Simulation summary

DFT-r2SCAN gives TiAl3-type TaNi3 (temp. 300 K) (remark: metallic, and in good metals electrons carry most of the heat; the lattice part leaves out scattering by electrons, so may be too high) an electronic heat conductivity λe at 300 K by the Wiedemann–Franz–Lorenz law of 76 W/m·K, a lattice thermal conductivity κL in the a direction of 15 W/m·K, a κph ∥ b of 15 W/m·K and a κL,c of 13 W/m·K. DFT-r2SCAN predicts that L12 Ni3Sn in Pm-3m (at 300 K) (remark: metallic, and in good metals electrons carry most of the heat; the lattice part leaves out scattering by electrons, so may be too high) has an electronic heat conductivity λe at 300 K by the Wiedemann–Franz–Lorenz law of 20 W/m·K, a lattice component of thermal conductivity (κl) of 11 W/m·K, an isotopically pure lattice thermal conductivity of 12 W/m·K, a lattice thermal conductivity including grain-boundary scattering (100 nm grains) of 8.4 W/m·K, a lattice component of thermal diffusivity of 3.5 mm²/s, a volumetric heat capacity at constant volume of 3.10 MJ/(m³ K) and a heat-capacity-weighted anharmonic linewidth (% of frequency) of 1.1. DFT-r2SCAN gives MnCu7 in Fm-3m (at 300 K) (remark: metallic, and in good metals electrons carry most of the heat; the lattice part leaves out scattering by electrons, so may be too high) a PBEsol Wiedemann-Franz electronic thermal conductivity κel at 300 K of 86 W/m·K, a lattice component of thermal conductivity (κl) of 6.9 W/m·K, an isotopically pure lattice thermal conductivity of 6.9 W/m·K, a lattice thermal conductivity including grain-boundary scattering (100 nm grains) of 5.9 W/m·K, a lattice component of thermal diffusivity of 2.1 mm²/s, a volumetric heat capacity at constant volume of 3.28 MJ/(m³ K) and a heat-capacity-weighted anharmonic linewidth (% of frequency) of 1.7. DFT-r2SCAN gives beta-MoB in Cmcm, orthorhombic (temp. 300 K) (remark: metallic, and in good metals electrons carry most of the heat; the lattice part leaves out scattering by electrons, so may be too high) an electronic heat conductivity λe at 300 K by the Wiedemann–Franz–Lorenz law of 58 W/m·K, a κL along a in a single 100 nm grain of 24 W/m·K, a b-axis κph within one 100 nm crystallite of 20 W/m·K and a phonon thermal conductivity in the c direction inside one 100 nm grain of 22 W/m·K.